DFT results

r2SCAN+rVV10 gives PtSe4 in P21/c (at 300 K) a third- to second-order force ratio F_3/F_2 in percent at classical thermal displacements of 17, a four-phonon scattering as a percentage of all scattering of heat-carrying phonons of 7 and a coherence contribution to lattice thermal conductivity in percent of 1.

DFT-r2SCAN gives LaAsO₃ in P2₁/m (300 K) a third- to second-order force ratio F_3/F_2 in percent at classical thermal displacements of 16, a four-phonon scattering as a percentage of all scattering of heat-carrying phonons of 16 and a coherence contribution to lattice thermal conductivity in percent of 15.

DFT-r2SCAN predicts that Ca₂PN₃ in Cmce (300 K) has a third- to second-order force ratio F_3/F_2 in percent at classical thermal displacements of 14, a four-phonon scattering as a percentage of all scattering of heat-carrying phonons of 7 and a coherence contribution to lattice thermal conductivity in percent of 6.

r2SCAN+U predicts that MgFeCrO₄ in P4₁22 (300 K) has a third- to second-order force ratio F_3/F_2 in percent at classical thermal displacements of 16, a four-phonon scattering as a percentage of all scattering of heat-carrying phonons of 2 and a coherence contribution to lattice thermal conductivity in percent of 2.